Simulation summary

At the HSE06 under pressure (with r²SCAN's cells and pressures) level, KAsO<sub>2</sub> in Pbcm, #57 shows a least direct HSE06 gap's slope with the logarithm of the volume of 0.86 eV.

At the HSE06 under pressure (with r²SCAN's cells and pressures) level, La<sub>3</sub>Au<sub>3</sub>Sb<sub>4</sub> (lanthanum gold antimonide) in I-43d, #220 shows a least direct HSE06 gap's slope with the logarithm of the volume of -1.45 eV.

At the HSE06 under pressure (with r²SCAN+rVV10's cells and pressures) level, CsSiI<sub>3</sub> in R3m, #160 shows a least direct HSE06 gap's slope with the logarithm of the volume of 5.40 eV.

According to HSE06 under pressure (with r²SCAN's cells and pressures), alpha-NaFeO2-type SrHfN<sub>2</sub> has a least direct HSE06 gap's slope with the logarithm of the volume of 2.07 eV.

According to HSE06 under pressure (with r²SCAN+rVV10's cells and pressures), Rb<sub>6</sub>SnI<sub>10</sub> (rubidium tin iodide) in P-31c, #163 has a least direct HSE06 gap's slope with the logarithm of the volume of 2.21 eV.